{"formula": "melt-quenched amorphous InGaZnO4 (quench rate 3 K/ps)", "case": "Zn atom (bonded to 5 O; 3.60 Å from the defect) at interstitial H (charge -1; as H on metal; nearest metals Zn at 1.8 Å, In at 2.0 Å, In at 2.4 Å, Ga at 2.7 Å and Ga at 2.7 Å)", "xc": "r²SCAN", "remark": "such values missed their lab check; a learned potential made the glass; usually not the lowest form at this charge", "⁶⁷Zn quadrupole coupling constant (C_Q) [MHz]": -16.9, "asymmetry parameter η of the electric field gradient tensor": 0.84}
{"formula": "amorphous oxide with a metal composition of In:Ga:Zn = 5:1:3", "case": "Zn atom (bonded to 4 O at 1.94 to 2.24 Å), melt-quench model no. 4, without defects", "xc": "r²SCAN", "remark": "such values missed their lab check; a learned potential made the glass", "⁶⁷Zn quadrupole coupling constant (C_Q) [MHz]": 25.1, "asymmetry parameter η of the electric field gradient tensor": 0.32}
{"formula": "a-GaZnO (Ga:Zn = 1:2)", "case": "Zn atom (bonded to 4 O; 3.56 Å from the defect) at an O vacancy holding one H (charge +1; as H on metal; the missing O was bonded to 2 Ga and 1 Zn; nearest metals Ga at 1.7 Å, Zn at 2.9 Å, Ga at 3.0 Å, Zn at 3.4 Å and Zn at 3.4 Å)", "xc": "r²SCAN", "remark": "such values missed their lab check; a learned potential made the glass; the sign means little, as η is near 1", "⁶⁷Zn quadrupole coupling constant (C_Q) [MHz]": 17.7, "asymmetry parameter η of the electric field gradient tensor": 0.91}
{"formula": "amorphous oxide with a metal composition of In:Ga:Zn = 1:1:4", "case": "Zn atom (bonded to 5 O at 1.92 to 2.38 Å), melt-quench model no. 2, without defects", "xc": "r²SCAN", "remark": "such values missed their lab check; a learned potential made the glass", "⁶⁷Zn quadrupole coupling constant (C_Q) [MHz]": -15.9, "asymmetry parameter η of the electric field gradient tensor": 0.88}